Calculated properties

| Formula | Symmetry | Theory | Shear modulus μ [GPa] | Tensile modulus [GPa] |
|---|---|---|---|---|
| Hf2Al3C4 | P63/mmc | DFT-LDA | 169 | 401 |
| Pt<sub>2</sub>Se<sub>3</sub> | R-3m | r²SCAN+rVV10 | 34 | 86 |
| Co<sub>3</sub>GaN | Pm-3m | r2SCAN meta-GGA | 113 | 291 |
| Ce<sub>2</sub>Co<sub>12</sub>P<sub>7</sub> | P-6 | r2SCAN meta-GGA | 104 | 267 |
| wurtzite-derived N<sub>4</sub>WZn<sub>3</sub> | - | r2SCAN meta-GGA | 67 | 176 |
| AgCuHgSnTe<sub>4</sub> | I-4 | r²SCAN+rVV10 | 16 | 43 |
| AsGe<sub>2</sub>Pd<sub>8</sub> | C2/m | r2SCAN meta-GGA | 33 | 92 |
| Cr<sub>3</sub>Mg<sub>2</sub>S<sub>8</sub>Sb | R-3m | r2SCAN meta-GGA | 31 | 82 |